First-principles data

AgAuZr<sub>6</sub> (space group Pm-3, cubic) by EAM (force field) -> K<sub>0</sub> 99 GPa